{"formula": "monoclinic HfO2", "sg": "P21/c, monoclinic", "case": "Rh(i) center, net spin 1 μB at charge 0 and 0 μB at charge -1", "xc": "HISS", "remark": "one charge is never the lowest (negative U); a lower electronic state was found; such values missed their lab check", "Franck–Condon shift d_FC in charge state 0, from the geometry of charge state -1 [eV]": 1.33, "Franck–Condon shift d_FC in charge state -1, from the geometry of charge state 0 [eV]": 2.07}